Simulation summary

tetragonal TaMoN (space group P4/nmm), at a temperature of 600 K; r²SCAN; median speed of heat-carrying phonons along the lowest-κ direction 2.5 km s⁻¹; median phonon scattering time for heat-carrying modes in the direction of poorest heat conduction 19 ps
TlHgAsS3 (space group Cmce), holes; HSE06+SOC; peak relaxation-time-normalized power factor at 300 K 11 ×10¹⁰ W/(m K² s); peak relaxation-time-normalized power factor at 600 K 24 ×10¹⁰ W/(m K² s); peak relaxation-time-normalized power factor at 900 K 33 ×10¹⁰ W/(m K² s)
orthorhombic Cs2MgCl4 (space group Pnma); r²SCAN+rVV10; vibrational free energy at 50 K 22 meV atom⁻¹; vibrational free energy at 100 K 14 meV atom⁻¹; vibrational free energy at 200 K -17 meV atom⁻¹; vibrational free energy at 298 K -59 meV atom⁻¹; vibrational free energy at 600 K -230 meV atom⁻¹; vibrational free energy at 1000 K -516 meV atom⁻¹
trigonal InGeIrO6 (space group P-31c), at a temperature of 600 K; r²SCAN; phonon frequency below which 50% of the heat is carried 69 cm^-1; phonon frequency below which 90% of the heat is carried 158 cm^-1